Simulation summary

Formula & Symmetry & Theory & Result \\
\hline
orthorhombic Tl$_2$Cu$_2$SnS$_4$ & Ibam, #72 & r2SCAN & mean Bader charge on thallium atoms 0.64 e; mean Bader charge on copper atoms 0.49 e; mean Bader charge on tin atoms 1.55 e; mean Bader charge on sulfur atoms -0.95 e \\
monoclinic CsCu$_2$AtCl$_2$ & P2$_1$/m, #11 & r2SCAN+rVV10 & mean Bader charge on cesium atoms 0.85 e; mean Bader charge on copper atoms 0.42 e; mean Bader charge on astatine atoms -0.26 e; mean Bader charge on chlorine atoms -0.72 e \\